Simulation summary

compound	space group	case	functional	remark	result
HfSe₂Te₂Zr	#187	-	r²SCAN+rVV10	-	volume 28.3 Å³ per atom
Al₃P₄Zn₅	#8	-	HSE	-	formation energy 0.15 eV per atom
Ag₃O₆ScY₂	#12	-	MACE-MPA-0 (machine-learned potential)	without LO-TO splitting	highest zone-center phonon frequency 554 cm⁻¹
MgN₂Zr	#166	at p = 5 GPa	GGA-PBEsol	-	static dielectric constant 43.1